DFT results

Within LDA, K4BrClI2 (space group P21/m) (2 + 2 superlattice) is found to have an average bond length from Cl to its 6 closest atoms of 3.119 angstrom and an average bond length from Br to its 6 closest atoms of 3.226 angstrom.